Calculated properties

anticotunnite Li2O, -1.2% biaxial strain in the (001) plane
functional: DFT-r2SCAN
longest center-to-vertex distance in the Li coordination polyhedron: 2.046 Å
lattice strain perpendicular to the (001) planes: 0.571 %

ThNCl (P4/nmm)
functional: DFT-r2SCAN
static dielectric constant ε_0: 22.6

LaPd2Y (P4/mmm)
functional: HISS+SOC
computed energy band gap: 0.00 eV

Pb2Sn2Te5Zn (P3m1)
functional: DFT-r2SCAN
volume: 33.5 Å³/atom

CaF6HgSr (Imm2)
functional: DFT (LDA)
remark: doubtful: it includes the strain energy of another functional's geometry
mixing enthalpy with respect to Immm Ca2HgF6 and Immm Sr2HgF6: 5.035 meV/atom

CdI4Nb (C2/m)
functional: DFT (LDA)
remark: without LO-TO splitting
highest phonon wavenumber at q = 0 (without LO–TO splitting): 222 cm⁻¹

C2Ta2Ti (Immm)
functional: r²SCAN+D3(BJ)
ΔE_f: -0.78 eV per atom

CdGeO4SnZn (Pm), +4.5% shear strain between [010] and [001]
functional: DFT-PBEsol
remark: without LO-TO splitting
highest phonon wavenumber at q = 0 (without LO–TO splitting): 590 cm⁻¹

Cd3AsBr3 (Pm)
functional: DD-RSH-CAM
computed energy band gap: 2.32 eV

NbRbSe4Tl2 (I-42m)
functional: TM
harmonic mean of the directional hole effective masses: 0.531 m0

C2Zr3 (R-3c)
functional: LDA (VWN)
computed energy band gap: 0.00 eV

Mg3ZnTe4 (P-43m)
functional: DFT-r2SCAN
ΔE_f: -0.92 eV per atom